PBEsol gives Si: the Si(001) surface with 1 As, 2 P and 2 H added, structure 926c9c an energy difference ΔE with respect to the starting configuration of -1.27 eV.

r2SCAN predicts that HfO2: the (−111) surface of monoclinic HfO2 with 1 C, 1 O and 2 H added, structure 25d48f has an energy difference ΔE with respect to the starting configuration of -1.59 eV.

PBEsol predicts that SiO2: α-quartz with 2 N and 1 O added, structure 508d4a has an energy difference ΔE with respect to the starting configuration of -9.54 eV.

PBEsol predicts that Ru: the Ru(0001) surface with 1 O and 2 H added, structure 32d49c has an energy difference ΔE with respect to the starting configuration of -1.33 eV.